Simulation summary

Q: What does DFT-r2SCAN give for a Zn atom (neighbours O at 2.00, 2.09, 2.09 and 2.17 Å; H at 1.71 Å; nearest metal In at 3.01 Å; 1.71 Å from the defect) at an O vacancy holding two H (charge 0; as two H on metals; the missing O was bonded to 2 Ga and 1 Zn; nearest metals Ga at 1.9 Å, Zn at 2.1 Å, Ga at 2.5 Å, Ga at 3.1 Å and Zn at 3.4 Å) in amorphous InGaZnO4 (remark: such values missed their lab check; a learned potential made the glass)?
A: The C_Q(⁶⁷Zn) is 14.7 MHz and the η (EFG) is 0.76.